{"formula": "gas-phase dissociation GaH2(NMe3) → GaH2 + NMe3", "xc": "B2GP-PLYP-D3(BJ)//ωB97X-D3(BJ)", "remark": "not checked against measurements", "D_0 [eV]": 0.98}
{"formula": "gas-phase dissociation SnH2Me2 → SnH2Me + CH3", "xc": "PBE0-D3(BJ)//ωB97X-D3(BJ)", "remark": "not checked against measurements", "D_0 [eV]": 2.86}
{"formula": "gas-phase dissociation Ga(EtCp) → Ga + EtCp", "xc": "r2SCAN-D4//ωB97X-D3(BJ)", "remark": "not checked against measurements", "D_0 [eV]": 3.48}
{"formula": "dissociation of gaseous BF(NH₂) into BF and NH₂", "xc": "CCSD(T)//ωB97X-D3(BJ)", "remark": "not checked against measurements", "D_0 [eV]": 3.21}